Computed values

[harmonic transition-state theory on optB88-vdW//rev-vdW-DF2] CH3C(CH2)CH3* dissociation to CH3C(CH)CH3* + H* at the (110) surface of tungsten (remark: the same calculation in rev-vdW-DF2 missed its lab check on barriers): log10(kf/s⁻¹) at 200 °C = 9.5, log10(kf/s⁻¹) at 300 °C = 10.2, log10(kf/s⁻¹) at 400 °C = 10.7, log10(k_rev/s⁻¹) at 300 °C, per site at unit coverages = 5.3, log10 of the reaction probability per gas-surface collision at 300 °C = 0.0
[r2SCAN + SOC + Boltzmann transport with a constant mean free path] YAgSi in P-62m, relaxed using the r2SCAN functional (remark: the same calculation in r2SCAN missed its lab check; so anisotropic that a polycrystal's value can lie far from the mean): 295 K ordinary Hall coeff. (low field, B along a, − for electrons, + for holes) = -53.0 ×10⁻¹⁰ m³/C, low-field ordinary RH (295 K, H ∥ c) = 83.3 ×10⁻¹⁰ m³/C, directionally averaged low-field Hall coefficient R0 at T = 295 K = -7.55 ×10⁻¹⁰ m³/C
[HSE06 (partly with r2SCAN force constants) + T-matrix and Boltzmann transport] beta-silicon carbide, H substitutional on C, N_defect = 1e20 cm^-3, charge state +3, free-carrier scattering omitted (remark: the same calculation in r2SCAN missed its lab check on dopants that give free carriers; the defect's scattering is probably a little low; from a small supercell, whose images affect the defect strongly; rough, as an atom is too loosely held to be harmonic): average phonon-defect scattering rate at 2 THz = 1.6 ns⁻¹, average phonon-defect scattering rate at 3 THz = 14 ns⁻¹, average phonon-defect scattering rate at 4 THz = 150 ns⁻¹, average phonon-defect scattering rate at 6 THz = 220 ns⁻¹, average phonon-defect scattering rate at 8 THz = 100 ns⁻¹, average phonon-defect scattering rate at 12 THz = 100 ns⁻¹
[r2SCAN+rVV10] amorphous SiC:H dielectric whose H atomic fraction is 42% (represented by Si40C44H60), one Cl2 molecule, site of lowest insertion energy in one supercell, nearest atom of the unperturbed glass 2.17 Å from its center, tightest contact Cl–H 1.90 Å, thermal motion neglected (remark: the glass is a bond-switching model; for the intact gas, which may also react with the glass): atoms-in-molecules (AIM) net molecular charge = -0.24 e, bond length of the molecule = 2.096 angstrom, maximum displacement d_max of any glass atom = 0.68 angstrom, E_strain (glass) = 0.23 eV
[LC-ωPBE-D3(BJ)/SMD//B3LYP-D4 with no outer waters] aqueous conversion of [VO(H2O2)(O2)2]⁻ (roughly pentagonal pyramidal, singlet, ligand bound by 4 O and 1 OH, protonated at O and coordinated O) to [VO(HO2)2(O2)]⁻ (square pyramidal, singlet, ligand bound by 4 O, protonated at O ×2), balanced by liquid water; ligand, in any protonation state: peroxide (remark: not checked against measurements): standard-state Gibbs free energy change (25 °C) = 2.3 kJ mol⁻¹
[ωB97M-V/SMD//B3LYP-D4] first intermediate formed when H2PO4⁻ cleaves the Si-N bond of Si(NH2)2F-NHSiH3 (a silicon nitride model cluster) in water, 3 further explicit waters, etchant at 1 mol/L, associative path; at this point: adduct: Si-N Wiberg bond order (bond to the leaving group) = 0.77, IAO charge on the central Si atom = 1.81 e, IAO partial charge of the leaving nitrogen atom = -1.18 e, Wiberg bond order of the new Si–O bond = 0.63
[r2SCAN+rVV10] CO on the bare InP(110) surface, molecular adsorption, coverage 0.68 nm⁻²: d_min(C_ads-In_surf) = 2.58 angstrom, largest Δd(C-O) on adsorption = -0.003 angstrom
[PBEsol ΔSCF on r2SCAN+rVV10 geometries] Ru(0001), with a full layer of H in fcc hollows, surface Ru atom (bonded to 2 H and 9 Ru; level with the adsorbate-free surface's top heavy atom) beside reacted ClF3 (split into ClF2 (on Ru) and F (on Ru)), coverage 0.99 per nm² (remark: its lab check passed, but had no case like this; other products may be lower): Ru 3d5/2 core-level binding energy (CLBE, Fermi-level reference, aligned to one measured peak) = 279.71 eV, Ru 3d5/2 core-level shift with respect to the substrate line = -0.28 eV
[PBE0-D3(BJ)] gas-phase reaction SiMe2F2 → SiMe2F + F: bond-breaking enthalpy at 298 K = 654.3 kJ mol⁻¹, entropy of reaction, ΔS_rxn (T = 298 K, P = 1 bar) = 151 J/(mol K)
[r2SCAN+rVV10] Hf0.5Zr0.5O2:Ce (12.5 cat%) in the monoclinic P21/c phase, in-plane cell vectors of the polar phase's (001) plane scaled by -2% biaxial strain, own orientation of lowest energy, one special quasi-random Hf14Zr14Ce4O64 cell (remark: the monoclinic phase is strongly distorted): average dynamical charge of Ce, Born (transverse) = 5.46 e, average dynamical charge of Hf, Born (transverse) = 5.27 e, average dynamical charge of Zr, Born (transverse) = 5.35 e, average dynamical charge of O, Born (transverse) = -2.66 e
[ωB97M-V//r2SCAN+rVV10] amorphous SiO2 surface with an OH density of 4.1 nm⁻², inhibitor layer of imidazole (bound by imidazole → imidazole*), 1.45 nm² surface unit cell (remark: r2SCAN+rVV10 missed its lab check on layers' densities and losses; one patch of a glass that a learned potential made; the slab has a lower form; this layer may not form): ΔE_rxn per added molecule, 0 → 0.7 nm⁻² = -1.26 eV, ΔE_rxn per added molecule, 0.7 → 1.4 nm⁻² = -0.90 eV, ΔE_rxn per added molecule, 1.4 → 2.1 nm⁻² = -1.03 eV, ΔE_rxn per added molecule, 2.1 → 2.8 nm⁻² = -1.03 eV, ΔE_rxn per added molecule, 2.8 → 3.4 nm⁻² = -0.88 eV, ΔE_rxn per added molecule, 3.4 → 4.1 nm⁻² = -0.94 eV
[RPBE ΔSCF on r2SCAN+rVV10 geometries] bare Ir(111) slab, Si atom (in Br2Si; bonded to 2 Br, and to 2 Ir of the surface) of reacted SiBr4 (split into Br2Si (on Ir) and 2 × Br (on Ir)), 0.98 nm⁻² coverage (remark: not checked against measurements; other products may be lower): ΔEB(Si 2p3/2) relative to Si bound to 4 Br in SiBr4(g), with the adsorbate-free work function φ added to the Fermi-referenced EB = -3.73 eV